| compound | case | functional | remark | result |
|---|---|---|---|---|
| O vacancy decorated with 2 H atoms near the amorphous Al2O3/amorphous InGaZnO4 interface | a-Al2O3 side of interface 2, d = 1.4 Å | HISS | one site in one model; a nearby site is lower; a lower state of another sort isn't counted; a lower structure may be missing; not checked against measurements | binding energy of 2 H relative to free atoms (positive = bound), in charge state +2 before and after 5.69 eV; energy required to remove 2 H as free atoms, with EF at the CBM of amorphous InGaZnO4 5.69 eV |
| O vacancy decorated with 2 H atoms near the amorphous SiO2/amorphous InGaZnO4 interface | a-SiO2 side of interface 1, d = 0.3 Å | HISS | one site in one model; a nearby site is lower; a lower state of another sort isn't counted; not checked against measurements | binding energy of 2 H relative to free atoms (positive = bound), in charge state +2 before and after 6.51 eV |